{"compound": "2×1-reconstructed clean Ge(001)", "system": "reaction PCl3(g) → PCl2* + Cl* (dissociative adsorption; the two halves go to facing atoms of two dimer rows) at whichever two nearby dimer atoms give the lowest path (bare Ge and bare Ge), 2.56 nm² cell", "method": "rev-vdW-DF2//r2SCAN+rVV10", "remark": "not checked against measurements", "precursor-state adsorption energy before reaction (negative = bound) [eV]": -0.71, "energy of the product relative to the separated reactants [eV]": -1.71, "reaction energy relative to the separated reactants, product at the best site found [eV]": -1.76}
{"compound": "otherwise hydrogen-covered InN(0001) surface", "system": "reaction AlCl3(g) + NH2* → NH(AlCl2)* + HCl(g) (exchange with a surface group; the two bonds swap partners) at a surface In atom, H on three top atoms in four, a neighbouring In bears H, 1.30 nm² cell", "method": "rev-vdW-DF2//r2SCAN+rVV10", "remark": "not checked against measurements; the surface rearranged as it relaxed", "precursor-state adsorption energy before reaction (negative = bound) [eV]": -2.28}
{"compound": "hydroxylated bixbyite In2O3(111), with 3.4 bridging OH per nm²", "system": "reaction O-Ga(NMe2)2* + H2O → O-Ga(NMe2)(OH)* + HNMe2 (co-reactant's ligand exchange; following O-H* + Ga(NMe2)3 → O-Ga(NMe2)2* + HNMe2; the grafted Ga is bonded to two O of the surface), 1.78 nm² cell", "method": "rev-vdW-DF2//r2SCAN+rVV10", "remark": "not checked against measurements", "precursor-state adsorption energy before reaction (negative = bound) [eV]": -1.08, "reaction energy after desorption of the gaseous product, relative to the separated reactants [eV]": -0.08, "overall reaction energy at the best site found, separated reactants to separated products [eV]": -0.13, "ΔE_rxn from the separated reactants to the adsorbed products, prior to desorption [eV]": -0.82, "desorption energy of the gaseous product [eV]": 0.74}
{"compound": "bare α-Al2O3(1-102)", "system": "etch step CHF3(g) → CHF2 (on 1 Al and 1 O) + F (on 1 Al) (CHF3 breaking its C-F bond), 1.22 nm² cell", "method": "rev-vdW-DF2//r2SCAN+rVV10", "remark": "not checked against measurements", "adsorption energy of the pre-reaction complex (negative if exothermic) [eV]": -0.62, "E(product) − E(separated reactants) [eV]": -1.72}
{"compound": "α-cristobalite SiO2(101) with 4.9 single silanols per nm²", "system": "reaction O-Hf(NEtMe)3* + AcOH → O-Hf(NEtMe)2(OAc)* + HNEtMe (co-reactant's ligand exchange; following O-H* + Hf(NEtMe)4 → O-Hf(NEtMe)3* + HNEtMe; the grafted Hf is bonded to one O and one OH of the surface), 1.63 nm² cell", "method": "ωB97M-V//r2SCAN+rVV10", "remark": "not checked against measurements", "precursor-state adsorption energy before reaction (negative = bound) [eV]": -0.99, "overall reaction energy at the best site found, separated reactants to separated products [eV]": -1.26}
{"compound": "Si0.5Ge0.5(100)-(2×1), with one H on each dimer atom", "system": "etch step (*GeH)(*Si)2SiH + H2O2(g) → (*Si)2SiH(OH) + *GeH(OH) (H2O2 breaking the Si-Ge dimer bond), at the Si that starts bonded to H at 1.49, Si at 2.35, Si at 2.36 and Ge at 2.46 Å, whose 2.46 Å bond breaks, 1.22 nm² cell", "method": "HSE06-D3(BJ)//r2SCAN+rVV10", "remark": "not checked against measurements; one random arrangement of the alloy", "adsorption energy of the pre-reaction complex (negative if exothermic) [eV]": -0.23, "E(product) − E(separated reactants) [eV]": -4.55}
{"compound": "β-ZrF4(100) with one added ZrF4 unit", "system": "ligand transfer F* + SnCl4 → Cl* + SnFCl3, which hands Cl to the added Zr atom (originally bonded to 6 F), 1.54 nm² cell", "method": "rev-vdW-DF2//r2SCAN+rVV10", "remark": "not checked against measurements", "adsorption energy of the unreacted molecule (negative = exothermic) [eV]": -0.34, "ΔEr from isolated reactants to desorbed products [eV]": 0.63, "ΔE_rxn (separated reactants → adsorbed products, before desorption) [eV]": -0.24, "product desorption energy [eV]": 0.86}
{"compound": "clean NiAl(110)", "system": "etch step CH3Cl(g) → CH3 (on 1 Al) + Cl (on 1 Al and 2 Ni) (CH3Cl breaking its C-Cl bond), 0.92 nm² cell", "method": "r2SCAN+rVV10", "remark": "not checked against measurements", "adsorption energy of the unreacted molecule (negative = exothermic) [eV]": -0.35, "E(product) − E(separated reactants) [eV]": -1.23, "overall reaction energy of the same dissociative step from non-interacting reactants to the most stable final state found (which may not be bonded as written) [eV]": -1.44}